Simulation summary

Al₂BLaPt₂ (P4/mmm, No. 123) by SCAN -> density of states within about 0.2 eV of the Fermi level 0.530 states/eV per atom
trigonal BaSi2 (P-3m1), at 0.5 GPa by TM -> density of states within about 0.2 eV of the Fermi level 0.406 states/eV per atom, mean Fermi velocity 5.813 10⁵ m/s
Al3Rh2 (P-3m1) by DFT-LDA -> density of states within about 0.2 eV of the Fermi level 0.569 states/eV per atom
PdRhY₂ (Fm3̄m, No. 225) by vdW-DF3-opt2 -> density of states within about 0.2 eV of the Fermi level 0.526 states/eV per atom, mean Fermi velocity 6.425 10⁵ m/s
NScY₂Zn (P4/mmm, No. 123) by sX-LDA -> density of states within about 0.2 eV of the Fermi level 0.573 states/eV per atom
BaGaPtSn₂ (I4mm, No. 107) by WC -> density of states within about 0.2 eV of the Fermi level 0.337 states/eV per atom
Mo₂Nb (Cmmm, No. 65) by AM05 -> density of states within about 0.2 eV of the Fermi level 0.525 states/eV per atom
W3MoRu2 (P4/mmm), on the lattice of Nb3MoRu2 by BLYP+SOC -> density of states within about 0.2 eV of the Fermi level 1.433 states/eV per atom
CuRh (R3̄m, No. 166) by HSE06 hybrid DFT -> density of states within about 0.2 eV of the Fermi level 0.825 states/eV per atom, mean Fermi velocity 5.153 10⁵ m/s
AgInLaPd (R3m, No. 160) by HSE06 hybrid DFT -> density of states within about 0.2 eV of the Fermi level 0.692 states/eV per atom, mean Fermi velocity 4.836 10⁵ m/s
PtTe₅ (Cmmm, No. 65) by r2SCAN meta-GGA -> density of states within about 0.2 eV of the Fermi level 0.277 states/eV per atom
ZrPtPd2 (Cmcm) by DFT-LDA -> density of states within about 0.2 eV of the Fermi level 0.278 states/eV per atom
Al₂InIr₂NiTi₃ (Amm2, No. 38) by GGA-PBEsol -> density of states within about 0.2 eV of the Fermi level 0.385 states/eV per atom, shear modulus (Hill average) 85.43 GPa, Young's modulus (Hill average) 220.6 GPa, Poisson's ratio (Hill average) 0.291, longitudinal speed of sound in a polycrystal 5.597 km/s, transverse speed of sound in a polycrystal 3.038 km/s
La₂NiPd (P4/mmm, No. 123) by HSE12s -> density of states within about 0.2 eV of the Fermi level 0.714 states/eV per atom
CoO₂Pd delafossite, ε_[11̄00] = +1.5%, uniaxial by HSE06 hybrid DFT -> density of states within about 0.2 eV of the Fermi level 0.077 states/eV per atom, energy relative to the unstrained cell 2.224 meV/atom, uniaxial stress, positive in tension 4.713 GPa
Mg2PdAg (Fm-3m) by WC -> density of states within about 0.2 eV of the Fermi level 0.330 states/eV per atom, mean Fermi velocity 10.88 10⁵ m/s
Ge₅Pb₃ (Amm2, No. 38), (010) plane strained biaxially by +2.25% by GGA-PBEsol -> density of states within about 0.2 eV of the Fermi level 0.264 states/eV per atom, energy relative to the unstrained cell 4.373 meV/atom, mean in-plane stress, positive in tension 0.932 GPa
Rh3AuAl4 (P4/mmm) by HISS+SOC -> density of states within about 0.2 eV of the Fermi level 0.180 states/eV per atom
Si5Ge3 (P1) by GGA-PBEsol -> density of states within about 0.2 eV of the Fermi level 0.174 states/eV per atom
Hf₂Sn (Cmmm, No. 65) by AM05 -> density of states within about 0.2 eV of the Fermi level 0.683 states/eV per atom
TiCuAl2 (P4/mmm) by GGA-PBEsol -> density of states within about 0.2 eV of the Fermi level 0.460 states/eV per atom, mean Fermi velocity 4.605 10⁵ m/s, shear modulus (Hill average) 81.11 GPa, Young's modulus (Hill average) 200.4 GPa, elastic constant C11 214.3 GPa, elastic constant C12 78.59 GPa
hafnium diantimonide (HfSb₂) (P4/nmm, No. 129) by MS1 -> density of states within about 0.2 eV of the Fermi level 0.367 states/eV per atom
Ta4Cr3 (I4/mmm), on the lattice of Ta4Mo3 by GGA-PBEsol -> density of states within about 0.2 eV of the Fermi level 1.325 states/eV per atom
CuV₃ (Pm3̄n, No. 223) by DFT-LDA (remark: doubtful: the smearing may have much effect on the result) -> density of states within about 0.2 eV of the Fermi level 1.739 states/eV per atom, largest spin moment on one atom 0.000 μB
HgMoN2 (P63mc) by GGA-PBEsol -> density of states within about 0.2 eV of the Fermi level 0.212 states/eV per atom
BaSe₂Te (P4mm, No. 99), (001) biaxial strain, ε_∥ = +2%, ε_⊥ = 0 by HSE06 hybrid DFT (remark: doubtful: the k-mesh, or the interpolation on it, may be too coarse) -> density of states within about 0.2 eV of the Fermi level 0.177 states/eV per atom
Ag2In2Sb (P-3m1) by BEEF-vdW (remark: doubtful: it relaxed to a cell whose proportions differ from the given one's by over 8%) -> density of states within about 0.2 eV of the Fermi level 0.516 states/eV per atom
CuSn (Cmcm, No. 63) by HSE12+SOC -> density of states within about 0.2 eV of the Fermi level 0.267 states/eV per atom, mean Fermi velocity 12.89 10⁵ m/s
Ba2Zn2SiPb (P-6m2) by GGA-PBEsol -> density of states within about 0.2 eV of the Fermi level 0.367 states/eV per atom
Hf₂NbSb (P4/mmm, No. 123) by r2SCAN meta-GGA -> density of states within about 0.2 eV of the Fermi level 0.577 states/eV per atom, mean Fermi velocity 4.538 10⁵ m/s
AgPd₂W (P4/mmm, No. 123) by DFT-LDA -> density of states within about 0.2 eV of the Fermi level 0.479 states/eV per atom, mean Fermi velocity 5.473 10⁵ m/s
WC-type molybdenum phosphide, applied [112̄0]–[11̄00] shear of +0.75% by HSE06 hybrid DFT -> density of states within about 0.2 eV of the Fermi level 0.290 states/eV per atom, mean Fermi velocity 7.842 10⁵ m/s, energy relative to the unstrained cell 0.327 meV/atom, shear stress 0.995 GPa